| formula | system | functional | remark | quadrupole coupling C_Q of ⁶⁷Zn [MHz] |
|---|---|---|---|---|
| low-density non-crystalline InGaZnO$_{4}$ (mass density 5.53 g/cm³) | Zn atom (bonded to 5 O at 1.93 to 2.14 Å), quenched structure 6, no defects | r2SCAN with semicore states | such values missed their lab check; a learned potential made the glass | 17.7 |